DFT results

GFN1-xTB (tight binding) predicts that Ge7Si in P-4m2 (-1.6% biaxial strain in the (001) plane) has an elastic strain energy of 4.240 meV atom⁻¹ and an average in-plane stress (tensile positive) of -1.772 GPa.